{"formula": "ordered Mg0.2Cd0.8Te", "sg": "R3m", "case": "+0.75% [1-100] uniaxial strain", "xc": "HSE06", "lattice constant a [Å]": 4.652, "lattice constant c [Å]": 56.52, "density [g/cm³]": 5.258, "mean distance to the nearest neighbour [Å]": 2.830, "shortest distance from Te to its first shell of neighbours [Å]": 2.801, "longest distance from Te to its first shell of neighbours [Å]": 2.846}